Calculated properties

α-cristobalite SiO2(101) surface with 4.9 single silanol groups/nm², reaction O-Sc(C5H5)2* + H2O → O-Sc(C5H5)(OH)* + CpH (co-reactant's ligand exchange; following O-H* + ScCp3 → O-Sc(C5H5)2* + CpH; the grafted Sc is bonded to one O and one OH of the surface), slab area 1.63 nm² per cell | transition-state theory on r²SCAN+rVV10 (remark: this method missed its lab check on barriers; the products lie above the transition state) | log10 of the pseudo-first-order rate constant (s⁻¹) for reaction of a free site with the gas at 1 Torr and 300 °C: 3.7 | log10 of the pseudo-first-order rate constant (s⁻¹) for reaction of a free site with the gas at 1 Torr and 400 °C: 3.5 | log10(k/s⁻¹) from the adsorbed state at 100 °C: 0.4 | log10(k/s⁻¹) from the adsorbed state at 200 °C: 2.8 | log10(k/s⁻¹) from the adsorbed state at 300 °C: 4.4 | log10(k/s⁻¹) from the adsorbed state at 400 °C: 5.5
diamond(100)-(2×1) with 1 H per dimer carbon (2 per dimer), etch step (*C)2(*CH)CH + H2O(g) → (*C)2CH(OH) + *CH2 (H2O breaking the C-C dimer bond), supercell cross-section 1.01 nm² | transition-state theory on HSE06-D3(BJ)//r²SCAN+rVV10 (remark: r2SCAN+rVV10 missed its lab check on barriers; the saddle may be that of another motion) | log₁₀[r(1 Torr, 25 °C)/s⁻¹] for reaction from the gas phase (r per free site): -57.7 | log₁₀[r(1 Torr, 250 °C)/s⁻¹] for reaction from the gas phase (r per free site): -31.2 | log₁₀[r(1 Torr, 600 °C)/s⁻¹] for reaction from the gas phase (r per free site): -16.9 | log10(k/s⁻¹) for barrier crossing from the adsorbed state at 25 °C: -51.4
Ge(111) capped by a monolayer of H, one on each topmost Ge, etch step Br2(g) → Br (on a further Ge and a further Ge) + Br (on a further H), with the surface's Ge-Ge and Ge-H parted, which frees HBr (the first reaction of Br2 near the Ge-Ge back bond of (*Ge)GeBr3; once the site has reacted with 2 HBr), 1.25 nm^2 surface supercell | transition-state theory on RPBE//r²SCAN+rVV10 (remark: r2SCAN+rVV10 missed its lab check on barriers; a lower path may exist; another bond may react more easily; the saddle may be that of another motion) | log10 of the rate of passing over the activation barrier in s⁻¹ per available site, gas reactant at 1 Torr, 25 °C: -20.6 | log10 of the rate of passing over the activation barrier in s⁻¹ per available site, gas reactant at 1 Torr, 250 °C: -11.1 | log10 of the rate of passing over the activation barrier in s⁻¹ per available site, gas reactant at 1 Torr, 600 °C: -6.0